DFT results

PBEsol gives a neutral O vacancy (next to 2 Hf and 1 Sn) in HfSnO4 (Cmmm) (under -0.75% of biaxial strain in the (001) plane ({001} on the underlying tetragonal axes), 24-atom cell, from the pure elements) a formation energy of 4.80 eV.